A surface Co atom (bonded to 7 Si, and to 2 C of the adsorbate; 0.6 Å below the adsorbate-free surface's top heavy atom) beside intact adsorbed C2H2 on (111)-oriented CoSi2 with a bare surface ending in the atomic planes Si, Co, Si (coverage 0.91 per nm²) was studied in r2SCAN+rVV10, where its smallest bond length d(Co–Si) equals 2.26 Å, its length of the longest cobalt–silicon bond equals 2.41 Å and its Co–C(ads) bond length equals 2.08 Å.